First-principles data

formula  space group  experimental value  method  result
Ti2TcRu  P4/mmm  -  DFT (r2SCAN)  ρ 8.38 g cm⁻³; formation energy with respect to competing phases 11 meV per atom; crystal binding energy relative to isolated atoms 6.17 eV per atom; Fermi-level density of states 0.52 per eV per atom
Sc3CoC4  Immm  -  DFT (r2SCAN)  ρ 4.55 g cm⁻³; formation energy with respect to competing phases -50 meV per atom; crystal binding energy relative to isolated atoms 6.44 eV per atom; Fermi-level density of states 0.26 per eV per atom
CsInTe2  C2/c  -  r2SCAN+rVV10  ρ 4.87 g cm⁻³; formation energy with respect to competing phases -68 meV per atom; crystal binding energy relative to isolated atoms 3.02 eV per atom
Cs2NaSbF6  Fm-3m  -  DFT (r2SCAN)  ρ 4.66 g cm⁻³; crystal binding energy relative to isolated atoms 3.82 eV per atom
TaHS  P-3m1  -  DFT-PBEsol  ρ 8.76 g cm⁻³; Fermi-level density of states 0.14 per eV per atom
ordered SrMg0.75Hg0.25  Im-3m  -  DFT (r2SCAN)  ρ 3.68 g cm⁻³; formation energy with respect to competing phases 57 meV per atom; crystal binding energy relative to isolated atoms 1.76 eV per atom; Fermi-level density of states 0.84 per eV per atom
Hg2Cd  I4/mmm  -  rev-vdW-DF2  ρ 11.93 g cm⁻³; formation energy with respect to competing phases 17 meV per atom; Fermi-level density of states 0.29 per eV per atom
Ca2Pd2Ga  C2/c  -  DFT (r2SCAN)  ρ 5.65 g cm⁻³; formation energy with respect to competing phases -36 meV per atom; crystal binding energy relative to isolated atoms 3.84 eV per atom; Fermi-level density of states 0.23 per eV per atom
Y5AlGe2  Ama2  -  DFT (r2SCAN)  ρ 4.91 g cm⁻³; formation energy with respect to competing phases 14 meV per atom; crystal binding energy relative to isolated atoms 4.72 eV per atom; Fermi-level density of states 0.50 per eV per atom
Dy3GaS6  Cmc21  density 5.58 g/cm³ (orthorhombic, X-ray density)  DFT (r2SCAN)  ρ 5.47 g cm⁻³; formation energy with respect to competing phases -8 meV per atom
(HF)(NOF3)  P2_1  -  r2SCAN+rVV10  ρ 2.08 g cm⁻³; crystal binding energy relative to isolated atoms 2.83 eV per atom
BaSnCl4  Amm2  -  DFT (r2SCAN)  ρ 3.51 g cm⁻³; formation energy with respect to competing phases 31 meV per atom; crystal binding energy relative to isolated atoms 3.76 eV per atom
LuAu  Cmcm  -  DFT (r2SCAN)  ρ 13.90 g cm⁻³; formation energy with respect to competing phases -90 meV per atom; crystal binding energy relative to isolated atoms 4.81 eV per atom; Fermi-level density of states 0.68 per eV per atom
ScZrTe4I  Pmm2  -  r2SCAN+rVV10  ρ 5.39 g cm⁻³; formation energy with respect to competing phases 57 meV per atom; crystal binding energy relative to isolated atoms 4.13 eV per atom; Fermi-level density of states 0.11 per eV per atom
NbON  I4_1md  -  DFT (r2SCAN)  ρ 5.17 g cm⁻³; formation energy with respect to competing phases 87 meV per atom; crystal binding energy relative to isolated atoms 6.59 eV per atom
(PCl4)(TeCl5)  P4/n  -  r2SCAN+D4  ρ 2.48 g cm⁻³; formation energy with respect to competing phases 18 meV per atom
CaCuSb  P-62m  -  DFT (r2SCAN)  ρ 5.64 g cm⁻³; formation energy with respect to competing phases 101 meV per atom; crystal binding energy relative to isolated atoms 3.53 eV per atom; Fermi-level density of states 0.01 per eV per atom
CaGa4O7  C2/c  -  r2SCAN+rVV10  ρ 4.45 g cm⁻³; formation energy with respect to competing phases 27 meV per atom; crystal binding energy relative to isolated atoms 5.20 eV per atom
ZrHg  P4/mmm  -  DFT (r2SCAN)  ρ 11.35 g cm⁻³
hexagonal KLaF4  P-6  -  DFT (r2SCAN)  ρ 4.55 g cm⁻³; formation energy with respect to competing phases 5 meV per atom; crystal binding energy relative to isolated atoms 5.40 eV per atom
NaRh2AgBi2  P-3m1  -  r2SCAN+rVV10  ρ 9.75 g cm⁻³; formation energy with respect to competing phases 74 meV per atom; crystal binding energy relative to isolated atoms 3.66 eV per atom; Fermi-level density of states 0.39 per eV per atom
RhPS  Pca2_1  RhPS (pyrite type): density 6.14 g/cm³ (298 K, X-ray density)  DFT (r2SCAN)  ρ 6.06 g cm⁻³; formation energy with respect to competing phases -215 meV per atom; crystal binding energy relative to isolated atoms 4.80 eV per atom
CuGaI4  Pban  -  vdW-DF-cx  ρ 5.18 g cm⁻³; formation energy with respect to competing phases -21 meV per atom
AuSiAs  Cc  -  optB86b-vdW  ρ 8.08 g cm⁻³; formation energy with respect to competing phases -73 meV per atom
LuH  P-3m1  -  DFT (r2SCAN)  ρ 9.50 g cm⁻³; formation energy with respect to competing phases 51 meV per atom; crystal binding energy relative to isolated atoms 3.85 eV per atom; Fermi-level density of states 0.23 per eV per atom
LaBeAlSi2  P3m1  -  DFT (r2SCAN)  ρ 3.73 g cm⁻³; crystal binding energy relative to isolated atoms 4.46 eV per atom; Fermi-level density of states 0.153 per eV per atom
NaTlO  P3m1  -  DFT (r2SCAN)  ρ 7.24 g cm⁻³; formation energy with respect to competing phases -33 meV per atom; crystal binding energy relative to isolated atoms 3.09 eV per atom
TlPb2Bi  P4/mmm  -  r2SCAN+rVV10  ρ 11.21 g cm⁻³; formation energy with respect to competing phases 37 meV per atom; crystal binding energy relative to isolated atoms 2.75 eV per atom; Fermi-level density of states 0.48 per eV per atom
NaInSn6  Fm-3m  -  DFT (r2SCAN)  ρ 6.60 g cm⁻³; formation energy with respect to competing phases 180 meV per atom; crystal binding energy relative to isolated atoms 2.81 eV per atom; Fermi-level density of states 0.52 per eV per atom
ordered K0.5Li0.5BeF3  P-1  -  r2SCAN+rVV10  ρ 1.70 g cm⁻³; crystal binding energy relative to isolated atoms 4.91 eV per atom
B2SO6  C2  -  r2SCAN+rVV10  ρ 2.59 g cm⁻³; formation energy with respect to competing phases 19 meV per atom; crystal binding energy relative to isolated atoms 5.63 eV per atom
K3Cu4Se4  C2/m  -  DFT (r2SCAN)  ρ 4.41 g cm⁻³; formation energy with respect to competing phases -20 meV per atom; crystal binding energy relative to isolated atoms 3.33 eV per atom; Fermi-level density of states 0.29 per eV per atom